Calculations on Ti2FeAl3 (space group No. 194) with r²SCAN yield a mean formation energy of a set of vacancies of 2.03 eV.